First-principles data

* Zn2HgTe3 (P3m1, #156): optB88-vdW (remark: doubtful: the gap is so narrow that the bands may be crossed or inverted) calculated Eg (direct) 0.091 eV
* AgZn2I5 (P1), at 4.5 GPa: HSE06 hybrid DFT calculated Eg (direct) 3.199 eV
* oxygen difluoride (I41/amd, #141): GW (G0W0@r2SCAN) calculated Eg (direct) 9.345 eV
* Hg2Zn3CdS5Se (Cm, #8), (001) in-plane biaxial strain of +3.6%: r2SCANh+SOC calculated Eg (direct) 1.306 eV, strain energy 20.88 meV per atom, mean biaxial stress (tension positive) 3.985 GPa
* ScLuTe2BrCl (Pmm2, #25), (001) in-plane biaxial strain of -1.5%: r2SCAN+rVV10 calculated Eg (direct) 0.966 eV
* PSe2S3F (P1, #1): HISS calculated Eg (direct) 2.450 eV
* Li3BiSe3S (Cm): GW (G0W0@HSE06) calculated Eg (direct) 2.335 eV
* Al2NP (Pmn21), +3% biaxial strain in the (001) plane: HSE06 hybrid DFT calculated Eg (direct) 1.009 eV
* Cd4MgSeTe4 (I-4m2): DFT (PBEsol) calculated Eg (direct) 0.847 eV
* Cd6SeS3Te2 (C2), +3.6% shear strain between [100] and [010]: DFT-LDA calculated Eg (direct) 0.289 eV
* GaInLi2S4 (I-4, #82): r2SCAN meta-GGA calculated Eg (direct) 3.099 eV
* AuCa2O2Br (R-3m, #166), (0001) in-plane biaxial strain of -4.5%: HSE06 hybrid DFT calculated Eg (direct) 3.908 eV, strain energy 34.47 meV per atom, mean biaxial stress (tension positive) -6.465 GPa
* AuY2LiO2Te2 (P-4m2, #115), +1.6% strain applied along the [100] axis: DFT (PBEsol) calculated Eg (direct) 1.206 eV
* MgHgZnSe3 (Pmm2): M06-SX calculated Eg (direct) 1.638 eV
* Na2CaCl4 (C2/m): DD-RSH-CAM calculated Eg (direct) 8.859 eV
* ordered InP0.8As0.2 (I-4, #82): mBJ calculated Eg (direct) 1.331 eV